PBE0-D3(BJ) gives gaseous [Al(SiH3)3]2 a smallest Al-Si interatomic distance, central atom to ligand of 2.444 Å, a longest Al–Si distance from central atom to ligand of 2.627 Å, an intrinsic atomic orbital (IAO) charge of the central Al atom of 0.03 e, a net atomic charge of the central aluminum atom by Bader partitioning of 1.89 e and a d(M···M), M = central atom of 2.697 Å.